crystal & symmetry & case & functional & remark & formation enthalpy [eV] \\
\hline
tetragonal intermetallic HfPdZn$_4$ & P4/mmm, #123 & V$_\text{Zn}$[0] center (13-fold site), 24-atom cell, from the pure elements & GGA-PBEsol & - & 1.4 \\
tetragonal intermetallic LaPd$_9$In$_2$ & P4/mmm, #123 & La$_\text{In}$[0] center, 24-atom cell, from the pure elements & HSE & doubtful: it includes the strain energy of another functional's geometry & -1.8 \\
cubic intermetallic TiAl$_7$ & Fm$\bar{3}$m, #225 & Al$_\text{Ti}$[0] center, 32-atom cell, Al-rich & LDA & doubtful: it includes the strain energy of another functional's geometry & 0.1 \\
Zn6SSe2Te3 & Pm & neutral Se vacancy (site 1 of 2), 24-atom cell, from the pure elements & LDA & doubtful: it includes the strain energy of another functional's geometry & 3.6 \\